First-principles data

Task: estimate the MACE-MPA-0 (machine-learned potential) result for a fcc gold(001) slab (slab thickness = 6.2 Å).
Answer: surface energy γ 0.9 J m-2
In experiments on Au (fcc, Fm-3m), the mean surface energy is 1.4 J/m².

Q: What does LDA give for an InGaAsSb(11-20) slab (R3m) (slab thickness = 8.5 Å)?
A: The surface energy γ is 0.5 J m-2.